DFT results

Crystal & Symmetry & Theory & Result \\
\hline
Ca5MgNi4 & C2/m & r2SCAN meta-GGA & elastic constant (C11) 39.3 GPa; elastic constant (C12) 21.0 GPa; elastic constant (C13) 25.8 GPa; elastic constant (C22) 68.6 GPa; elastic constant (C23) 17.2 GPa; elastic constant (C33) 50.9 GPa \\
Hf2Se & P6_3/mmc & r2SCAN meta-GGA & elastic constant (C11) 187 GPa; elastic constant (C12) 80.5 GPa; elastic constant (C13) 82.2 GPa; elastic constant (C33) 272 GPa; elastic constant (C44) 97.3 GPa \\